First-principles data

crystal; system; functional; remark; surface segregation energy from a substitutional site in bulk W, solute at its most stable site on either fracture surface (negative if bound) [eV]
Ta at the Σ9 (114)[1-10] symmetric tilt grain boundary in bcc W; one solute atom per 0.85 nm²; r2SCAN meta-GGA; not checked against measurements; -0.26